Calculated properties

Compound; Case; Method; Result
(100) crystal plane of beta-phase ZrF4, as a surface; ligand transfer F* + SiCl4 → Cl* + SiFCl3, which hands Cl to a top Zr atom (originally bonded to 6 F), cell area 1.54 nm²; r2SCAN+rVV10; "Cl-Zr separation at the saddle point (bond formed in the reaction) 2.65 angstrom; Si-F separation at the saddle point (bond formed in the reaction) 1.83 angstrom; r(Si-Cl) at the TS, bond broken 2.37 angstrom; lower bound on the imaginary frequency of the transition state 60 cm^-1"
bare monoclinic ZrO2(-111); "reaction HfCl3* → HfCl2* + Cl* (further dissociation; following HfCl4 → HfCl3* + Cl*; the grafted Hf is bonded to two O of the surface), 1.33 nm² cell"; r2SCAN+rVV10; "d(Cl–Zr) at the TS (bond formed) 2.85 angstrom; d(Hf–Cl) at the TS (bond cleaved) 3.71 angstrom; lower bound on the imaginary frequency of the transition state 72 cm^-1"